Simulation summary

crystal & space group & system & observed & functional & result \\
\hline
Cs$_2$S$_3$ & #36 & - & - & DD-r²SCANH with spin-orbit coupling & excess of the least direct gap over the band gap by DD-r2SCANH 0.06 eV \\
Hf2ZnAl3 & R-3m & - & - & r²SCAN & net magnetic moment 0.00 μB/atom \\
YCCl & #12 & - & - & r²SCAN & phonon-limited resistivity at 300 K along the best direction 28.64 μΩ cm \\
ordered W$_{0.25}$Mo$_{0.75}$(110) slab & #225 & - & - & r²SCAN & surface energy 3.15 J/m2 \\
Sc$_2$S$_3$ & #148 & - & Sc2S3 (Fddd): band gap 2.8 eV & DD-RSH-CAM & computed band gap 3.37 eV \\
scheelite HfGeO$_4$ & - & - & - & r²SCAN & lattice thermal conductivity in its best direction at 600 K by the Boltzmann equation in r2SCAN 6.83 W/(m K) \\
KSrNb2O6F & Ima2 & temperature: 300 & - & HSE06 & lattice thermal conductivity along c at 300 K by the Boltzmann equation in HSE06 1.71 W/(m K) \\
beta-HfMo2O8 & C2/c & gap: HSE06, wavelength: 589, thickness: 500 & - & r²SCAN & computed Kane energy of the transition across the least direct gap 0.13 eV \\
MgPd$_3$Sn(151) slab & #63 & - & - & r²SCAN & surface energy 1.20 J/m2 \\
RbAu3Sn4 & P4/mmm & (112) surface & - & r²SCAN & work function 3.47 eV \\
SrCaPb & #62 & - & - & Boltzmann equation in r²SCAN & share of the lattice thermal conductivity that is tunnelling between modes at 300 K by the Boltzmann equation in r2SCAN 4.00 %; ratio of the best direction's lattice thermal conductivity to the worst's at 300 K by the Boltzmann equation in r2SCAN 1.16; lattice thermal conductivity in its worst direction at 300 K by the Boltzmann equation in r2SCAN 1.33 W/(m K); mean width of the phonons, as a share of their frequency, at 300 K by the Boltzmann equation in r2SCAN 1.60 %; mean lattice thermal conductivity at 300 K by the Boltzmann equation in r2SCAN 1.40 W/(m K) \\
1T-ZrSe2 & P-3m1 & - & - & r²SCAN+rVV10 & shear modulus 24 GPa; Young's modulus 58 GPa \\